Calculated properties

formula & symmetry & system & theory & remark & result \\
\hline
monoclinic Ti₈C₂N₃ & C2/m & external pressure of 6 GPa & DFT (r2SCAN) & - & volume 11.5 Å³ per atom \\
BiAs3Te6 & P21/m & - & hybrid DFT (HSE06) & - & computed band gap 0.65 eV \\
tetragonal NiPt₂Fe & P4/mmm & under +4.5% shear between [110] and [001] & PBEsol+DMFT & - & computed band gap 0.00 eV \\
triclinic UBa₂Na₂O₂S₄ & P1̄ & uniaxial strain ε = +1.2% along [001] & DFT (r2SCAN) & - & hole mass (harmonic mean over directions) 1.708 m_e \\
tetragonal WMoB & P4/mbm & - & DFT (PBEsol) & - & elastic constant C33 506.4 GPa; elastic constant C44 159.8 GPa; Poisson's ratio (Hill average) 0.289; longitudinal speed of sound in a polycrystal 6.388 km/s; transverse speed of sound in a polycrystal 3.483 km/s; elastic Debye temperature 504.6 K \\
tetragonal InRh₂Pu₂ & P4/mbm & - & DFT (PBEsol) & - & elastic constant C13 101.1 GPa; elastic constant C33 143.3 GPa; elastic constant C44 32.32 GPa; largest spin moment on one atom 4.562 μB; Poisson's ratio (Hill average) 0.383; longitudinal speed of sound in a polycrystal 3.436 km/s \\
tetragonal MoPbF₆ & I4/m & - & DFT (PBEsol) & - & magnetic moment 0.25 μB per atom \\
MnRhCoSi & F-43m & -2% biaxial strain in the (001) plane & WC & - & density of states within about 0.2 eV of the Fermi level 0.374 states/eV per atom; mean Fermi velocity 4.522 10⁵ m/s; spin polarisation near the Fermi level 39.51 %; largest spin moment on one atom 3.199 μB \\
monoclinic WMn₃O₈ & P2 & - & DFT (r2SCAN) & not the ground state & mean distance from the W site to its 6 nearest neighbours 1.930 Å \\
monoclinic BiBa₅SbO₂ & Cm & - & DFT (PBEsol) & - & hole mass (harmonic mean over directions) 1.096 m_e \\
K2PdHg2Cl8 & C2/m & +3% biaxial strain in the (100) plane & sX-LDA & - & computed smallest direct gap 3.428 eV \\
monoclinic AgSbS₁₆F₆ & C2/c & external pressure of 1.5 GPa & rVV10 & - & lowest optical phonon at the zone centre (negative if imaginary) 26.10 cm⁻¹ \\